crystal & system & theory & remark & result \\
\hline
Ge–Si bond oxidation in GeH2(SiH3)-SiH3 (SiGe cluster model) by aqueous H2O2 & microsolvated by 4 additional H2O, c(etchant) = 1 mol/L, oxidation in multiple steps & LC-ωPBE-D3(BJ)/SMD//B3LYP-D4 & this method missed its lab check & relative Gibbs energy of the pre-reactive complex (25 °C, separated reactants as zero) 26.6 kJ/mol; free energy of the intermediate before bond cleavage with respect to the isolated reactants at 25 °C 105.4 kJ/mol; Gibbs energy of the second transition state relative to the separated reactants (Ge-O forms, Ge-Si breaks, O-O breaks and H transfer, 25 °C) 134.1 kJ/mol; Gibbs free energy of the product complex relative to the separated reactants at 25 °C -392.0 kJ/mol \\
aqueous-phase Si–H bond breaking induced by OH⁻ in the SiH(GeH3)(OH)–H cluster representing SiGe & 3 extra explicit H2O, [etchant] = 1 M, associative pathway & DLPNO-CCSD(T)/CBS//B3LYP-D4 plus ωB97M-V/SMD solvation & this method missed its lab check & relative Gibbs energy of the pre-reactive complex (25 °C, separated reactants as zero) -17.6 kJ/mol; first transition-state free energy referenced to the reactants at infinite separation (silicon–oxygen bond formation, 25 °C) 48.6 kJ/mol; G_rel of the 1st intermediate (adduct, T = 25 °C, referenced to separated reactants) 0.3 kJ/mol; ΔG_TS2 relative to the free reactants (Si-H breaking, T = 25 °C) 50.8 kJ/mol; ΔG of the second intermediate vs. separated reactants (bond broken, new group bound to the center, 25 °C) 23.7 kJ/mol; Gibbs free energy of TS3 (H transfer) relative to the separated reactants at 25 °C 28.1 kJ/mol \\
oxidative attack of H2O2 on the Si–Si bond of Si(SiH3)(OH)2–SiH3 (a cluster representing silicon) in water & microsolvated by 4 additional H2O, c(etchant) = 1 mol/L, oxidation in multiple steps & ωB97M-V/C-PCM//B3LYP-D4 & this method missed its lab check & relative Gibbs energy of the pre-reactive complex (25 °C, separated reactants as zero) 16.8 kJ/mol; G_rel of the intermediate (adduct, 25 °C, separated reactants as reference) 79.2 kJ/mol; free energy of the second transition state (Si–O bond forming, Si–Si and O–O bonds breaking, hydrogen transfer) with respect to the isolated reactants at 25 °C 94.7 kJ/mol; Gibbs free energy of the product complex relative to the separated reactants at 25 °C -539.7 kJ/mol \\
aqueous oxidation of the Si-Ge bond of SiH2-Ge on an edge of a ten-atom cage cut from silicon and capped with H, as on a (100) face, with Si elsewhere (a cluster model of SiGe) by HO2⁻ & microsolvated by 3 additional H2O, c(etchant) = 1 mol/L, oxidation in multiple steps & PBE0-D3(BJ)/SMD//B3LYP-D4 & this method missed its lab check & relative Gibbs energy of the pre-reactive complex (25 °C, separated reactants as zero) 18.9 kJ/mol; first transition-state free energy referenced to the reactants at infinite separation (silicon–oxygen bond formation, 25 °C) 47.0 kJ/mol; G_rel of the intermediate (adduct, 25 °C, separated reactants as reference) 10.5 kJ/mol; relative Gibbs energy of TS2 at 25 °C (forming Ge–O, breaking Si–Ge and O–O, separated reactants = 0) 42.1 kJ/mol; Gibbs free energy of the product complex relative to the separated reactants at 25 °C -365.7 kJ/mol \\
aqueous cleavage of the Si-Si bond of Si(OH)2-Si on an edge of a ten-atom cage cut from silicon and capped with H, as on a (100) face (a cluster model of silicon) by acid hydrolysis with H3O⁺ & 3 extra explicit H2O, [etchant] = 1 M, direct route, no adduct & PBE0-D3(BJ)/SMD//B3LYP-D4 & this method missed its lab check; probably too high, as the hydronium must stay beside the bond & relative Gibbs energy of the pre-reactive complex (25 °C, separated reactants as zero) 25.8 kJ/mol; free energy of the first transition state (Si–O bond formation, Si–Si bond breaking and hydrogen transfer) with respect to the isolated reactants at 25 °C 117.3 kJ/mol; ΔG of the intermediate vs. separated reactants (bond broken, new group bound to the center, 25 °C) 112.2 kJ/mol; Gibbs free energy of the product complex relative to the separated reactants at 25 °C -30.8 kJ/mol \\
Si–N bond scission in aqueous Si(CH3)2(NH2)-NHSiH3, a molecular model of SiCN, by H2O with the aid of NH3 & 3 extra explicit H2O, [etchant] = 1 M, associative pathway & ωB97M-V/SMD//B3LYP-D4 & this method missed its lab check & relative Gibbs energy of the pre-reactive complex (25 °C, separated reactants as zero) 21.1 kJ/mol; ΔG_TS1 referenced to the separate reactants (Si–O bond making and H transfer, T = 25 °C) 88.0 kJ/mol; G_rel of the intermediate (adduct, 25 °C, separated reactants as reference) 14.0 kJ/mol; free energy of the second transition state (Si–N bond breaking and 2 hydrogen transfers) with respect to the isolated reactants at 25 °C 62.3 kJ/mol; Gibbs free energy of the product complex relative to the separated reactants at 25 °C -7.0 kJ/mol \\
the aqueous cleavage of the In-As bond of In(OH)2(H2O)-AsH2 (a cluster model of InAs) by water & 2 further explicit waters, in pure water, hydrolysis & r2SCAN-D4/SMD//B3LYP-D4 & this method missed its lab check; includes the metal's uptake of water; the metal may hold too few waters & relative Gibbs energy of the pre-reactive complex (25 °C, separated reactants as zero) -15.3 kJ/mol; ΔG(TS1) relative to reactants at infinite separation, 3 H transfers, 25 °C 78.1 kJ/mol; free energy of the intermediate with respect to the isolated reactants at 25 °C (bond unbroken, no new group on the metal center except water) 37.9 kJ/mol; ΔG_TS2 relative to the free reactants (In-As breaking, T = 25 °C) 45.0 kJ/mol; Gibbs free energy of the product complex relative to the separated reactants at 25 °C 40.7 kJ/mol \\
aqueous Si-Br bond hydrolysis in the halogen-etched Si model cluster Si(SiH3)3-Br & pure water, 4 explicit water molecules added, via the associative pathway & PBE0-D3(BJ)/SMD//B3LYP-D4 & this method missed its lab check & relative Gibbs energy of the pre-reactive complex (25 °C, separated reactants as zero) 29.1 kJ/mol; G_rel of the intermediate (adduct, 25 °C, separated reactants as reference) 14.7 kJ/mol; Gibbs free energy of the product complex relative to the separated reactants at 25 °C -11.6 kJ/mol \\